Crystal & System & Method & Remark & Stable charge with the Fermi level at the VBM of monolayer MoS2 [e] & Stable charge with the Fermi level at the CBM of monolayer MoS2 [e] \\
\hline
O dangling bond with two Al back bonds close to the interface of amorphous Al2O3 on monolayer MoS2 & 1.7 Å from interface 1 on the amorphous Al2O3 side & HISS & one site in one model; shallow levels aren't counted & 0.00 & -1 \\